Simulation summary

At the r2SCAN+rVV10 level, a bilayer of SnSSe (Se-Sn-S from the bottom) on PtSe2 in AbC AcB stacking (sites lettered from the bottom, anions in capitals, strained to a common lattice) (remark: not checked against measurements) shows a valence band maximum relative to the vacuum above (at 0.38 of the way from Γ to K) of -6.050 eV, a share of the valence band maximum on layer 1 from the bottom of 89 %, a share of the valence band maximum on layer 2 from the bottom of 11 %, a conduction band minimum relative to the vacuum above (at M) of -5.381 eV, a share of the conduction band minimum on layer 1 from the bottom of 3 % and a share of the conduction band minimum on layer 2 from the bottom of 97 %.
At the ωB97M-V/C-PCM//B3LYP-D4 level, aqueous etching of the Hf-O bond in a Hf(OH)3-OY(OH)2(H2O) cluster modelling doped or mixed HfO2 by HF assisted by H3O⁺ (explicit solvation by 3 extra waters, 1 molar etchant in preassociated form, bond from metal to entering group formed first) (remark: this method missed its lab check; the metal has fewer neighbors than in many solids, so may react far more easily than its film; the metal may hold too few waters; ωB97M-V's barriers on metals are below measured ones; forms with a further bridge, which can be much lower, were left out) shows a Gibbs energy barrier at 25 °C (largest rise from the reactants or any minimum reached first) of 55.7 kJ/mol and a log10 of the Eyring rate per bond in s⁻¹ (25 °C, 1 mol/L of preassociated etchant) of 3.0.
According to PBE0-D3(BJ)/SMD//B3LYP-D4, Si-H bond cleavage in Si(SiH3)3-H (Si cluster model) by aqueous F⁻ (etchant at 1 mol/L, no additional explicit waters, associative path) (remark: this method missed its lab check; with so few waters the separated reactants lie too high, so the etchant seems too reactive) has a Gibbs energy of the reactant complex relative to the separated reactants (25 °C) of 6.5 kJ/mol, a Gibbs energy of the intermediate relative to the separated reactants (adduct, 25 °C) of -22.0 kJ/mol and a Gibbs energy of the product complex relative to the separated reactants (25 °C) of 80.8 kJ/mol.
At the B2GP-PLYP-D3(BJ)//ωB97X-D3(BJ) level, the gas-phase dissociative ionization e⁻ + PMe2(SiMe3) → PMe(SiMe3)⁺ (rearranged) + CH3 + 2 e⁻ (remark: not checked against measurements) shows a thermochemical threshold energy at 0 K of 9.97 eV.
At the rev-vdW-DF2//r2SCAN+rVV10 level, the reaction Pb* + 2 F* + 2 SiCl4(g) → Pb vacancy + PbCl2(g) + 2 SiFCl3(g) at a top Pb atom (originally bonded to 7 F) on β-phase PbF2(111) (1.35 nm² slab cell) (remark: r2SCAN+rVV10 missed its lab check on which materials etch; may include a rearrangement of the surface; the vacancy's form may be peculiar to r2SCAN+rVV10) shows an overall reaction energy per atom removed of 1.58 eV.
At the rev-vdW-DF2 on r2SCAN+rVV10 geometries level, one CO2 molecule in vitreous GeS2 (most favorable site in one cell, center to nearest glass atom 1.25 Å before insertion, shortest contact after insertion 3.12 Å for O–S) (remark: not checked against measurements; a learned potential made the glass; a structure isn't fully relaxed) shows a solution energy (from the free gas, negative if bound) of -0.27 eV.
At the HSE06 on r2SCAN geometries level, an O atom (bonded to 2 In and 1 Ga; to 3 In without the defect; 2.10 Å from the defect) at an O vacancy (charge 0; the missing O was bonded to 2 In and 1 Ga; nearest metals In at 1.7 Å, In at 1.9 Å, Ga at 2.0 Å, In at 3.6 Å and In at 3.8 Å) in amorphous indium-gallium oxide (2:1 In:Ga) (remark: such values missed their lab check; a learned potential made the glass) shows a quadrupole coupling C_Q of ¹⁷O of 3.95 MHz.
According to r2SCAN, an O atom (bonded to 1 In and 2 Ga; 2.52 Å from the defect) at interstitial H (charge -1; as H on metal; nearest metals Ga at 1.7 Å, Ga at 1.9 Å, In at 3.3 Å, Ga at 3.4 Å and Ga at 3.4 Å) in amorphous indium-gallium oxide (1:2 In:Ga) (remark: such values missed their lab check; a learned potential made the glass; usually not the lowest form at this charge) has a quadrupole coupling C_Q of ¹⁷O of 5.82 MHz and a field-gradient asymmetry η of 0.21.
At the HSE06-D3(BJ)//r2SCAN+rVV10 level, the etch step (*N)SiF3 + HF(g) → *NH + SiF4(g) (HF breaking the last Si-N back bond, with a neighbouring group of the surface as the proton's relay; once the site has reacted with 2 HF; the site also has a dative bond to *NH2) on β-Si3N4(10-10) with 4.5 NH2 and 4.5 NH per nm² (1.32 nm² cell) (remark: r2SCAN+rVV10 missed its lab check on barriers) shows an activation barrier (from the adsorbed state) of 1.55 eV, a transition-state energy (relative to the separated reactants) of 0.78 eV, a reverse barrier (from the adsorbed products) of 1.45 eV and an overall barrier (largest rise from any state to a later one, desorption included) of 1.55 eV.
According to ωB97X-D3(BJ), the product complex of the gas-phase protolysis TaH2(NH2)Cp2 + NH3 → TaH(NH2)2Cp2 + H2 (spin singlet) has a H-H distance (bond that the reaction forms) of 0.77 Å and a H-H Mayer bond order (bond that the reaction forms) of 0.96.
According to r2SCAN, an O atom (bonded to 1 In, 1 Ga and 1 Zn; 3.31 Å from the defect) at an O vacancy with one H 2.1 Å away (charge -1; as H on metal; the missing O was bonded to 2 In, 1 Ga and 1 Zn; the metals nearest to the vacant site are In at 1.3 Å, In at 2.1 Å, Ga at 2.3 Å, Zn at 2.7 Å and Ga at 3.4 Å) in a-InGaZnO4 obtained at a quenching rate of 3 K ps⁻¹ (remark: such values missed their lab check; a learned potential made the glass; metals trap two of the electrons, and in HSE06 such forms are almost never as stable as charge +1) has a quadrupole coupling C_Q of ¹⁷O of 4.26 MHz and a field-gradient asymmetry η of 0.45.
According to optB86b-vdW, a bilayer of GaSe-type GaInSe2 (Se-Ga-In-Se from the bottom) in AbbA AbbA stacking (stacking written from the bottom layer up, anion sites capitalized) (remark: not checked against measurements; sensitive to the choice of valence shells) has an energy relative to AbbA BccB stacking of 81.98 meV per unit cell and an interlayer spacing between the facing atomic planes of 3.801 Å.
At the r2SCAN+rVV10 level, a single Hf atom adsorbed on Re(0001) (remark: this method missed its lab check on metal adatoms) shows an adsorption energy from the free atom (negative if bound) of -6.878 eV.
At the r2SCAN level, the complex formed by Mo substituting for In and N substituting for O in bixbyite In2O3 (Ia-3) (charge +1, C1 symmetry, local vibrational mode: the 2nd highest of 2, in a phonon gap) (remark: its lab check passed, but had no case like this; may lie within the host's longitudinal optical band) shows a harmonic wavenumber of 273 cm-1 and a harmonic wavenumber (¹⁵N in place of ¹⁴N at the defect's N) of 271 cm-1.
According to r2SCAN molecular dynamics, the recoil ejection of SiF3 from the surface of rearranged amorphous SiO2 with OH, then modified by adding 5.5 HF per nm² (23.74 eV center-of-mass recoil of SiF3 along the outward normal, with its Si atom 1.77 Å below the highest atom and 2 Si-O bonds to the substrate, cell area 1.45 nm², T = 0 K, one trajectory) (remark: a learned potential made the glass) has a gain in potential energy (at 69.27 fs) of 12.67 eV, a gain in potential energy (at 84.94 fs) of 13.06 eV, a gain in potential energy (at 101.28 fs) of 13.64 eV and a gain in potential energy (at 117.78 fs) of 14.02 eV.
According to HSE06 on r2SCAN+rVV10 geometries, HfO2 in the polar orthorhombic Pca2_1 structure with Y replacing 6.25% and Gd replacing 6.25% of the cations, charge-balanced by vacancies on 3.12% of the O sites (unstressed, one Hf28Y2Gd2O62 SQS, uniform polarization inversion, polar → tetragonal → reversed polar) (remark: 4f levels left out) has a computed band gap (at the transition state) of 5.57 eV.
According to harmonic transition-state theory on RPBE//rev-vdW-DF2, the elementary step HCOOH* → HCOO* + H* on I-covered Mo(321) with 5.4 preadsorbed I atoms per nm² (slab cell with a surface area of 1.11 nm²) (remark: any barrier to entering the layer is left out) has a log10 of the reaction probability per collision from the gas (300 °C, if the layer doesn't block it) of -11.5.
According to r2SCAN, Ti substituting for W in WC (tungsten carbide) (P-6m2) (chemical-potential range limited by precipitation of the pure elements or by vacancies forming spontaneously, without other compounds as competing phases) (remark: not checked against measurements; may not be converged with the cell's size) has a solution energy (W-rich, Ti from bulk Ti) of 0.11 eV and a solution energy (C-rich, Ti from bulk Ti) of -0.36 eV.
At the r2SCAN level, intermetallic CaCu9Cd2 (P4/mbm) (r2SCAN-relaxed structure) shows a mean Fermi velocity of 7.37 ×10⁵ m/s.
According to r2SCAN, the complex formed by C substituting for Al and Ca substituting for Al in alpha-Al2O3 (R-3c) (lowest-energy structure taken separately for each charge) (remark: the supercell may bias an open shell's anisotropy; not checked against measurements) has a lowest principal value of the elastic dipole (positive if it expands the crystal) (charge -1, Fermi level at the valence band top) of 9.5 eV, a middle principal value of the elastic dipole (positive if it expands the crystal) (charge -1, Fermi level at the valence band top) of 23.7 eV and a highest principal value of the elastic dipole (positive if it expands the crystal) (charge -1, Fermi level at the valence band top) of 37.1 eV.
According to r2SCAN, the complex formed by N substituting for P and Si substituting for Ga in zinc-blende GaP (charge -1, Cs symmetry, atom: the defect's N, with 1 Si and 2 Ga as neighbours) has a single-atom (Einstein) wavenumber (stiffest axis, with all other atoms held) of 727 cm-1, a single-atom (Einstein) wavenumber (middle axis, with all other atoms held) of 555 cm-1 and a single-atom (Einstein) wavenumber (softest axis, with all other atoms held) of 228 cm-1.
At the RPBE//rev-vdW-DF2 level, atomic H adsorbed on Ru(10-15) precovered with 8.9 H per nm² (1.69 nm² cell) (remark: the same calculation in rev-vdW-DF2 missed its lab check on clean surfaces) shows a formation energy (against H2(g)) of -0.32 eV.
At the HSE06 on r2SCAN geometries level, a Ga atom (neighbours O at 1.81, 1.89 and 1.89 Å; H at 1.83 Å; nearest metal Ga at 2.54 Å; 1.55 Å from the defect) at an O vacancy holding one H (charge 0; as H on metal; the missing O was bonded to 3 Ga; nearest metals Ga at 1.6 Å, Ga at 2.0 Å, Ga at 2.1 Å, Zn at 3.2 Å and Zn at 3.3 Å) in amorphous gallium-zinc oxide (1:1 Ga:Zn) (remark: a learned potential made the glass; it may ionize in a larger cell; this form is never the stable one in HSE06) shows a net s spin on the atom (in its PAW sphere) of 0.044 electrons, a net p spin on the atom (in its PAW sphere) of 0.050 electrons and a net d spin on the atom (in its PAW sphere) of 0.021 electrons.
According to ωB97X-D3(BJ), the vapor-phase oxidative addition of PH3 at the metal center of Ru(dmbd)(CO)2 leading to RuH(dmbd)(PH2)(CO)2 (dmbd: 2,3-dimethylbutadiene) (remark: a species has a lower, rearranged form) has a P-H distance (broken bond, in the product) of 2.52 Å, a P-H Mayer bond order (broken bond, in the product) of 0.08, a Ru-P distance (new bond in the product) of 2.46 Å, a Ru-P Mayer bond order (new bond in the product) of 0.84, a Ru-H distance (new bond in the product) of 1.59 Å and a Ru-H Mayer bond order (new bond in the product) of 0.80.
According to HSE06+D3(BJ), an interstitial H defect in the near-interface region of an amorphous Al2O3/monolayer MoS2 stack (0.4 Å into the monolayer MoS2 from interface 2, bonded to 1 O at charge +1, bonded to 1 Al at charge -1, Fermi level at the VBM of monolayer MoS2, against H2 molecules) (remark: one site in one model; not checked against measurements) has a formation energy (charge 0) of 1.40 eV.
At the r2SCAN level, an O atom (bonded to 1 Ga and 3 Zn; 2.81 Å from the defect) at an O vacancy holding one H (charge +1; as H on metal; the missing O was bonded to 1 In, 1 Ga and 1 Zn; nearest metals Ga at 1.9 Å, Zn at 2.2 Å, Zn at 2.7 Å, In at 3.0 Å and Ga at 3.7 Å) in amorphous phase of In-Ga-Zn-O with 2:1:2 cation stoichiometry (remark: not checked against measurements; a learned potential made the glass; without the cell's charged background, about 0.2 eV higher per unit of positive charge; with the core hole its sign may differ) shows an initial-state O 1s binding-energy shift (relative to its element's mean in the defect-free film) of 0.52 eV and an initial-state O 1s binding-energy shift (relative to the same atom without the defect) of 0.04 eV.
At the DD-PBE0 on HSE06 geometries level, the complex formed by Al substituting for Zr and Y substituting for Hf in HfZrO4 (hafnium zirconium oxide) (Pc) (polar orthorhombic phase, Hf and Zr in alternate (001) planes, charge -1, spin 1/2, about C1 symmetry, nucleus: Zr with 7 O at 2.03 to 2.31 Å, 4.67 Å from the atom with the most spin) (remark: this charge is never the stable one; the isotropic part is numerically unsure by about 3 MHz; the isotropic part lacks core polarization) shows an isotropic ⁹¹Zr hyperfine coupling a of -2.83 MHz.
According to PBEsol on HSE06 geometries, the complex formed by Si substituting for Ga and the N self-interstitial in wurtzite GaN (P63mc) (Q = +1, S = 1/2, point group ~Cs) has a net spin on all the Ga atoms of 0.04 electrons, a net spin on all the N atoms of 0.93 electrons and a net spin on all the Si atoms of 0.03 electrons.
According to r2SCAN, an O atom (bonded to 1 In, 2 Ga and 1 Zn; 3.23 Å from the defect) at an O vacancy holding one H (charge +1; as H on metal; the missing O was bonded to 3 Ga; nearest metals Ga at 1.7 Å, Ga at 1.9 Å, Ga at 2.4 Å, Ga at 3.6 Å and Ga at 3.8 Å) in amorphous phase of In-Ga-Zn-O with 1:4:1 cation stoichiometry (remark: not checked against measurements; a learned potential made the glass; without the cell's charged background, about 0.2 eV higher per unit of positive charge; with the core hole its sign may differ) has an initial-state O 1s binding-energy shift (relative to its element's mean in the defect-free film) of 0.11 eV and an initial-state O 1s binding-energy shift (relative to the same atom without the defect) of 0.14 eV.
According to r2SCAN, vacancy-mediated migration of Zn in intermetallic RuTi (Pm-3m) (Ti-substitutional, in a pair with V_Ti, rich limits at Δμ_i = 0 or zero vacancy formation energy, whichever is reached first, without other compounds) (remark: this method missed its lab check; may not be converged with the cell's size; an upper bound; diffusion in real samples may be far faster) has an activation energy of diffusion with equilibrium vacancies (Ru-rich) of 5.09 eV and an activation energy of diffusion with equilibrium vacancies (Ti-rich) of 6.79 eV.
At the r2SCAN level, an O atom (bonded to 1 In and 2 Ga; 3.77 Å from the defect) at interstitial H (charge -1; as a hydroxyl; nearest metals Ga at 2.6 Å, Ga at 2.7 Å, Ga at 2.8 Å, Ga at 2.9 Å and Ga at 3.0 Å) in amorphous indium-gallium oxide (1:5 In:Ga) (remark: such values missed their lab check; a learned potential made the glass; metals trap two of the electrons, and in HSE06 such forms are almost never as stable as charge +1; includes a lasting rearrangement of the glass) shows a quadrupole coupling C_Q of ¹⁷O of -4.86 MHz and a field-gradient asymmetry η of 0.77.
According to PBEsol + non-self-consistent spin-orbit coupling on rescaled r2SCAN geometries, a free-standing 2.8 nm thick (001) film of intermetallic Al3Zr (I4/mmm) (D0₂₃ structure, symmetric Al-terminated slab of 19 layers, cut 2.14 Å above the next layer containing both Al and Zr) has a density of states at the Fermi level of 0.393 states/(eV atom).